Computed values

Crystal; Symmetry; Method; Calculated min. direct gap (G0W0, incl. SOC) [eV]; Calculated difference between the direct and fundamental band gaps (G0W0+SOC) [eV]
CaZnO2; Pmc21; G₀W₀@r2SCAN (with r2SCAN's spin-orbit coupling added); 4.11; 0.04